Simulation summary

r2SCAN+rVV10//rev-vdW-DF2 run on reaction Mo(PhEt)2(g) + 22 CH3CH(CH3)OH(g) → Mo(s) + 22 CH3C(CH3)O(g) + 16 CH4(g), PhEt: ethylbenzene (remark: this method missed its lab check, putting depositions too far uphill) finished: ΔE_elec of reaction = 0.36 eV, ΔrG at 200 °C, pi = 1 bar for every gas = -14.25 eV, ΔrG at 300 °C, pi = 1 bar for every gas = -16.83 eV, ΔrG at 400 °C, pi = 1 bar for every gas = -19.40 eV
ωB97M-V//ωB97X-D3(BJ) run on gas-phase dissociation Mn(allyl)⁺ → Mn + allyl⁺ (remark: not checked against measurements) finished: reaction energy for dissociation at 0 K = 2.25 eV
r2SCAN+rVV10 run on hydroxylated α-quartz SiO2(0001) (9.7 geminal silanols/nm²), etch step (*O)2SiF2 + HCl(g) + H2O(g) → (*O)SiClF2 + *OH + H2O(g) (HCl breaking the Si-O back bond, with H2O as the proton's relay), computational cell spanning 1.44 nm² in the surface plane (remark: the saddle covers only a later part of the step) finished: ZPE correction to ETS (referenced to the separated reactants) = 0.25 eV
r2SCAN-D4//ωB97X-D3(BJ) run on gas-phase electron-impact dissociative ionization e + RuCl(OH) → Ru(OH)⁺ + Cl + 2e (remark: not checked against measurements) finished: thermochemical threshold at 0 K = 12.00 eV